First-principles data

Si3N4 (amorphous, with F and NH, rearranged), one impact of a neutral 25 eV Ne atom, straight down the normal, aimed 1.77 Å off the H atom sitting 0.7 Å above the top and 1.30 Å off the N atom at the top, slab at 0 K, at the point of strongest force on the projectile
functional: RPBE on r²SCAN geometries
remark: not checked against measurements; one trajectory, not a mean; a learned potential made the glass
potential energy U, with U = 0 for the slab at rest and the projectile infinitely far away: 13.59 eV